DFT results

| Compound | Symmetry | Method | Remark | Heat of formation [eV/atom] |
|---|---|---|---|---|
| ordered Ge0.5Si0.5O2 | #20 | PW91 | doubtful: it includes the strain energy of another functional's geometry | -2.17 |
| ordered Sc0.5In0.5N | #12 | PET-MAD-S 1.6 (machine-learned potential) | - | -1.06 |